Simulation summary

compound & symmetry & case & theory & calculated band gap [eV] \\
\hline
Sc$_6$In$_2$N & Fm$\bar{3}$m, No. 225 & (111) in-plane biaxial strain of +1.5% & r2SCAN-L & 0.00 \\